Calculated properties

With RPBE//rev-vdW-DF2, we obtain for the reaction BH2OC(CH3)(CHC(CH3)(O))* → acac* + BH2* on Rh(111) (acac: acetylacetonate) an apparent activation barrier, referenced to the gas-phase reactant of 0.87 eV.

Calculations on Ni(cyclo[CCHCHCHCH]) adsorbed on Si-terminated NiSi2(111) with optB88-vdW//rev-vdW-DF2 (remark: the same calculation in rev-vdW-DF2 missed its lab check; some starts fell apart, so it may be short-lived) yield a formation energy w.r.t. Ni(s) + CH$_4$(g) + H$_2$(g) of 5.00 eV.

With r²SCAN+rVV10, we obtain for the reaction RuCp2 → C10H9Ru* + H* (by C-H scission, on the surface's metal atoms; RuCp2 = bis(cyclopentadienyl)ruthenium) on Ru(0001) surface covered by a quarter monolayer of oxygen on hcp sites in a (2×2) pattern (supercell area of 1.01 nm²) a C–H separation at the saddle point for the bond that breaks of 1.64 angstrom, a lower bound on ν$_{imag}$ of the transition state of 786 1/cm and a zero-point vibrational energy (ZPVE) correction to the transition-state energy vs separated reactants of -0.19 eV.

With r²SCAN, we obtain for an O atom (bonded to 1 In and 3 Ga at 1.91 to 2.58 Å) in amorphous In-Ga-Zn oxide (In:Ga:Zn = 1:2:1) (defect-free, quenched sample 3) (remark: such values missed their lab check; a learned potential made the glass) a ¹⁷O C_Q of 4.77 MHz and an asymmetry parameter of the nuclear quadrupole interaction of 0.33.

With scalar-relativistic PBE0, we obtain for an isolated pair of neutral Ba atoms (lowest electronic state found, relative to the separate atoms) (remark: not checked against measurements) an interaction energy ΔE$_{int}$ at 0.8 Å of 810.2 eV, an interaction energy ΔE$_{int}$ at 0.9 Å of 524.3 eV, an interaction energy ΔE$_{int}$ at 1 Å of 351.9 eV, an interaction energy ΔE$_{int}$ at 1.1 Å of 246.0 eV, an interaction energy ΔE$_{int}$ at 1.2 Å of 176.6 eV and an interaction energy ΔE$_{int}$ at 1.3 Å of 128.5 eV.

Calculations on the reaction CH3CH(CH3)NC(CH3)O* → CH3C(CH3)NC(CH3)O* + H* on Cu(111) with RPBE//rev-vdW-DF2 yield an activation barrier relative to the adsorbed reactant of 1.35 eV.

Calculations on the $\mathrm{Si_{N}}$–$\mathrm{Ti_{Si}}$ pair in beta-Si$_3$N$_4$ (charge +3, Cs symmetry, local vibrational mode: the 2nd highest of 4, mostly of atoms other than the defect's Si, in a phonon gap) with r²SCAN yield a fraction of the mode's kinetic energy on an N atom 1.73 Å from the defect's Si (larger fraction of 2 such atoms) of 0.21, a proportion of the vibrational mode's kinetic energy carried by an N neighbour 1.73 Å away from the Si of the defect (lesser share of 2 such neighbours) of 0.14, a fractional contribution of a nearby nitrogen atom to the kinetic energy of the mode (greater of 2 such contributions) of 0.13, a fraction of the mode's kinetic energy on a nearby N atom (smaller contribution of 2 such atoms) of 0.03 and a fraction of the mode's kinetic energy localized on the defect's Si atom of 0.03.

Calculations on adsorbed H$_2$O$_2$ on a hydroxylated rutile SnO$_2$(110) slab with 4.7 terminal OH and 4.7 bridging OH per square nanometre (molecularly adsorbed at 0.78 per nm²) with r²SCAN+rVV10 (remark: not checked against measurements; depends on the slab's thickness) yield an adsorption energy (negative if bound) of -0.66 eV.

Calculations on Al in place of Hf paired with a vacancy of O at the 180° domain wall on (100) in polar orthorhombic (Pca21) HfO2 (with the tetragonal pattern reversed and the polar layers in register, charge +1, defect at (0, 0, 0) and (-0.25, -0.25, 0.25) of the non-polar parent's cell, 3-fold O site, one defect per 51 Å² of wall) with LDA on r²SCAN+rVV10 geometries (remark: not checked against measurements; uncorrected for its images' field, which can attract the wall) yield a magnitude of the defect energy difference between the two domains of 0.003 eV.

With r²SCAN molecular dynamics, we obtain for the recoil ejection of Si from the surface of p(2×2) buckled-dimer model of the bare Si$_{0.5}$Ge$_{0.5}$(100) surface (silicon at a depth of 0.88 Å from the slab's highest atom, attached through 3 Si–Ge bonds, recoiling perpendicularly outward, 0 K, 1.22 nm² cell) (remark: not checked against measurements) an est. post-escape outward K.E. of Si (recoil energy 6.391 eV) of 0.07 eV and an est. post-escape outward K.E. of Si (recoil energy 8.62 eV) of 2.51 eV.

Calculations on the gas-phase dissociative electron attachment e⁻ + MoCpH2 → MoH2⁻ + Cp with r²SCAN-D4//ωB97X-D3(BJ) (remark: not checked against measurements) yield a thermodynamic energy threshold E$_{thr}$ at 0 K of 2.26 eV.

Calculations on the $\mathrm{Ge_{B}}$ defect in cubic BAs [F-43m, cubic] (q = +1, defect density 1×10²⁰ cm⁻³, without phonon-carrier scattering) with HSE06 (partly with r²SCAN force constants) + T-matrix and Boltzmann transport (remark: the same calculation in r2SCAN missed its lab check on dopants that give free carriers; from a small supercell, whose images affect the defect strongly) yield a mean phonon-defect scattering rate τ⁻¹ at 1.5 THz from the mass perturbation V$_M$ alone of 0.17 ns⁻¹, a mean phonon-defect scattering rate τ⁻¹ at 2 THz from the mass perturbation V$_M$ alone of 0.61 ns⁻¹, a mean phonon-defect scattering rate τ⁻¹ at 3 THz from the mass perturbation V$_M$ alone of 5.3 ns⁻¹, a mean phonon-defect scattering rate τ⁻¹ at 4 THz from the mass perturbation V$_M$ alone of 40 ns⁻¹, a mean phonon-defect scattering rate τ⁻¹ at 6 THz from the mass perturbation V$_M$ alone of 25 ns⁻¹ and a mean phonon-defect scattering rate τ⁻¹ at 8 THz from the mass perturbation V$_M$ alone of 15 ns⁻¹.

With a collision-limit estimate on ωB97M-V//PBE0-D3(BJ), we obtain for the gas-phase reaction SiH3(OPh) → SiH3 + OPh (remark: not checked against measurements) an upper limit of log10 k∞ (k∞ in s⁻¹) at 200 °C of -24.4, an upper limit of log10 k∞ (k∞ in s⁻¹) at 300 °C of -16.9 and an upper limit of log10 k∞ (k∞ in s⁻¹) at 400 °C of -11.6.

Calculations on the gas-phase dissociation SnCl4(OMe2)⁺ (in loosely held pieces) → SnCl3(OMe2) + Cl⁺ with ωB97M-V//ωB97X-D3(BJ) (remark: not checked against measurements) yield a ΔE$_{diss}$(0 K) of 6.66 eV.

Calculations on the reaction Ni(EtCp)2* → Ni(cyclo[C(CHCH3)CHCHCHCH])(EtCp)* + H* on Al/Ni-terminated NiAl(110) with harmonic transition-state theory on optB88-vdW//rev-vdW-DF2 (remark: the same calculation in rev-vdW-DF2 missed its lab check on barriers) yield a log10 of the rate constant of the forward reaction in s⁻¹ at 200 °C of 3.9, a log10 of the rate constant of the forward reaction in s⁻¹ at 300 °C of 5.4, a log10 of the rate constant of the forward reaction in s⁻¹ at 400 °C of 6.4, a 300 °C reverse rate constant per site at unit coverages, log10(k/s⁻¹) of 4.3 and a log10 of the fraction of gas-phase collisions with the surface that lead to reaction at 300 °C of -4.0.

With r²SCAN+SOC, we obtain for filled skutterudite Os$_4$BaSb$_{12}$ (structure optimized with r2SCAN) a G/A (ballistic) across (001) of 0.185 ×10¹⁵ S/m², a G/A (ballistic) across (110) of 0.193 ×10¹⁵ S/m² and a G/A (ballistic) across (111) of 0.198 ×10¹⁵ S/m².

With rev-vdW-DF2, we obtain for Ta in place of one Si atom 1.9 Å below the Si-terminated NbSi2(10-12) surface (remark: this method missed its lab check on pure metals) a reaction energy ΔE for host + Ta(s) → Ta-substituted host + Si(s) of 1.68 eV and a ΔE$_{seg}$ (this site minus the equivalent site at 4.1 Å depth) of -0.13 eV.

Calculations on a Ga atom (bonded to 5 O; 2.93 Å from the defect) at an O vacancy holding one H (charge +1; as H on metal; the missing O was bonded to 3 Ga and 1 Zn; nearest metals Ga at 1.8 Å, Ga at 2.2 Å, Ga at 2.3 Å, Zn at 2.3 Å and Ga at 2.9 Å) in amorphous In-Ga-Zn-O (In:Ga:Zn = 1:3:2) with r²SCAN (remark: such values missed their lab check; a learned potential made the glass) yield a NQCC C_Q for Ga-71 of -21.6 MHz and an asymmetry parameter of the nuclear quadrupole interaction of 0.33.

With PBEsol ΔSCF on r²SCAN+rVV10 geometries, we obtain for a C atom (in C2H5; bonded to 2 H and C, and to 3 W of the surface; one of 2 alike) of reacted AlEt3 (split into C2H5Al (on W) and 2 × C2H5 (on W)) on bare W(110) surface (areal coverage of 0.88 per square nanometer) (remark: not checked against measurements; other products may be lower) a core-level C 1s binding-energy shift (relative to C bonded to 2 H, C and Al in gaseous AlEt3, after adding the adsorbate-free surface's work function) of 0.52 eV.

Calculations on the gas-phase reaction Ge(NMe2)4 + H2O → Ge(NMe2)3(OH) + HNMe2 with ωB97M(2)//PBE0-D3(BJ) (remark: not checked against measurements; the barrier from the reactants' complex may be much higher) yield a one-step barrier height in enthalpy at 298 K with respect to the free reactants of 70.5 kJ mol⁻¹.

Calculations on the dissociation of adsorbed SiCl$_3$CH$_3$ into adsorbed CH$_3$ and SiCl$_3$ on the Si-terminated (112) surface of tetragonal MoSi$_2$ with rev-vdW-DF2 (remark: a lower path, on which other bonds change too, may exist) yield a C–Si distance in the transition state, breaking bond of 2.31 angstrom, a magnitude of the TS imaginary frequency with the slab atoms held fixed of 485 1/cm, a transition-state net Bader charge of the adsorbate of -0.37 e and a ZPE correction to E$_a$,fwd of -0.05 eV.

With scalar-relativistic CCSD(T), we obtain for an isolated system of one neutral rubidium atom and one neutral iridium atom (most stable electronic state found within the spin-unrestricted approach) (remark: unlike r2SCAN's) a net number of unpaired electrons at 2 Å of 0.00.

Calculations on the gas-phase abstraction Cu(iPr-amd) + OH → Cu(CH3CH(CH2)NC(CH3)NCH(CH3)CH3) + H2O (iPr-amd: N,N'-diisopropylacetamidinate) with PBE0-D3(BJ)//ωB97X-D3(BJ) (remark: the same calculation in ωB97M-V missed its lab check on activation energies) yield a ΔH‡ (298 K, doublet path, vs. separated reactants) of -101.8 kJ mol⁻¹.

With HSE06 on r²SCAN geometries, we obtain for a Ga atom (bonded to 4 O; 2.66 Å from the defect) at interstitial H (charge -1; as a hydroxyl; nearest metals Zn at 2.7 Å, Ga at 2.7 Å, Zn at 2.7 Å, In at 2.8 Å and In at 3.0 Å) in amorphous In-Ga-Zn-O (In:Ga:Zn = 4:2:3) (remark: such values missed their lab check; a learned potential made the glass; metals trap two of the electrons, and in HSE06 such forms are almost never as stable as charge +1; includes a lasting rearrangement of the glass; the sign means little, as η is near 1) a NQCC C_Q for Ga-71 of 23.7 MHz.